Simulation summary

Li₃Nb₂BiO₉ in P3̄m1; MACE-MPA-0 (machine-learned potential); minimum optical phonon frequency ω_min at the Γ point (imaginary modes negative) -235.6 cm⁻¹
Ba₂As in I4/mmm; HSE03; minimum optical phonon frequency ω_min at the Γ point (imaginary modes negative) -37.54 cm⁻¹
Hf₂W₂N₃ in Imm2; GGA-PBEsol; minimum optical phonon frequency ω_min at the Γ point (imaginary modes negative) 100.1 cm⁻¹; EPC constant λ 1.052; 300 K electron mean free path 2.122 nm
cuprite (cuprous oxide); GGA-PBEsol; minimum optical phonon frequency ω_min at the Γ point (imaginary modes negative) 67.85 cm⁻¹
InGa6P7 in R3m; r²SCAN; minimum optical phonon frequency ω_min at the Γ point (imaginary modes negative) 42.04 cm⁻¹; lattice thermal conductivity (κxx + κyy + κzz)/3 at 300 K 45.32 W/mK; lattice thermal conductivity κ⊥ (normal to c) at 300 K 53.52 W/mK; κL,c(300 K) 28.93 W/mK; average κL at 300 K (isotopically pure) 48.09 W/mK
CsScS₂O₈ in P3̄m1; LDA; minimum optical phonon frequency ω_min at the Γ point (imaginary modes negative) -74.71 cm⁻¹; mean clamped-ion dielectric constant 2.733; long-wavelength index of refraction (isotropic average) 1.653; optical birefringence (extraordinary minus ordinary) -0.043 [observed: CsScS2O8 (trigonal, anhydrous alum type, P321): refractive index 1.56 (single crystal, at 589 nm, along c)]
Ba₂Mn₂FeCoP₄ in C222, at 9 GPa; r²SCAN; minimum optical phonon frequency ω_min at the Γ point (imaginary modes negative) 110.9 cm⁻¹
zinc-blende magnesium selenide in F4̄3m, (001) biaxial strain, ε = +1.5%; LDA; minimum optical phonon frequency ω_min at the Γ point (imaginary modes negative) 271.0 cm⁻¹; mean clamped-ion dielectric constant 4.770; long-wavelength index of refraction (isotropic average) 2.184; optical birefringence (extraordinary minus ordinary) -0.005 [observed: unstrained MgSe (rock salt, Fm-3m): refractive index 2.44 (at 589 nm); unstrained MgSe (rock-salt, Fm-3m): electronic permittivity 5.95]
Hg3Zn5S5Se3 in P3m1, +1.2% biaxial strain in the (0001) plane; GGA-PBEsol; minimum optical phonon frequency ω_min at the Γ point (imaginary modes negative) 14.47 cm⁻¹
BaCrNiAs₂ in I4̄m2, at 4 GPa; SevenNet-l3i5 (machine-learned potential); minimum optical phonon frequency ω_min at the Γ point (imaginary modes negative) 77.70 cm⁻¹
sodium nickel oxide (NaNiO₂) in P2₁/c, +4.5% shear, axes [100] and [010]; r²SCAN; minimum optical phonon frequency ω_min at the Γ point (imaginary modes negative) 122.2 cm⁻¹
strontium pyrovanadate (Sr₂V₂O₇) in C2/m; PET-MAD-S 1.6+D3(BJ) (machine-learned potential); minimum optical phonon frequency ω_min at the Γ point (imaginary modes negative) 62.29 cm⁻¹; lattice thermal conductivity (κxx + κyy + κzz)/3 at 300 K 2.096 W/mK; average κL at 300 K (isotopically pure) 2.098 W/mK